- Ti5Ru6As(001) surface (space group Immm, #71), film thickness 12.9 Å: r²SCAN work function φ 4.6 eV
- LaRhGe(110) surface (space group I41md, #109), film thickness 7.6 Å: r2SCAN+SOC work function φ 3.5 eV
- ZrS(100) surface (space group P4/nmm, #129), film thickness 5.4 Å: r²SCAN (remark: doubtful: the cell's symmetry or starting geometry may have kept it from a lower structure) work function φ 3.5 eV
- BaTiH4(11-20) surface (space group R-3m, #166), film thickness 8.6 Å: PBEsol work function φ 1.7 eV